Computed values

compound  space group  case  theory  remark  ω_max(Γ) [cm-1]
CsCl-type AlPd  -  +1.6% strain along the [110] axis, no transverse cell relaxation  MEAM (force field)  without LO-TO splitting  259
hexagonal AlInO₃  P6₃/mmc  -  PBE  without LO-TO splitting  738
orthorhombic Al₃Co₃TaTi  Pmm2  -  EAM (force field)  doubtful: it relaxed to a cell whose proportions differ from the given one's by over 8%; without LO-TO splitting  329
bismoclite (BiClO)  -  +2% strain along the [001] axis, no transverse cell relaxation  PBE+D3(BJ)  without LO-TO splitting  466